Computed values

At the GGA-PBEsol level, the band of the symmetric C-H stretch of CH2 bonded to C and N (the higher in wavenumber of 2 such; one mode per cell) at the reacting site after the step O-H* + Hf(NEtMe)4 → O-Hf(NEtMe)3* + HNEtMe on fully passivated Si(100)-2×1 with one OH on each dimer atom along one side of the row and one H on each along the other (simulation cell of 1.2 nm²) (remark: not checked against measurements; the product may have lower forms) shows an integrated IR absorption intensity per cell, polarised along the surface normal of 27 km/mol.

According to rev-vdW-DF2, the band of the Si-O stretch of OH bonded to Si (mixed with the motion of the slab's own bonds; the higher in wavenumber of 2 such; one mode per cell) at the reacting site after the step O-SiH3* + H2O → O-SiH2(OH)* + H2 (earlier: SiH3(NiPr2) binds at O-H and loses NiPr2 as HNiPr2) on (101)-oriented alpha-cristobalite SiO₂ with 4.9 Q3 Si-OH surface sites per nm² (simulation cell of 1.6 nm²) (remark: not checked against measurements; the product may have lower forms) has an integrated IR absorption intensity per cell, polarised along the surface normal of 110 km/mol.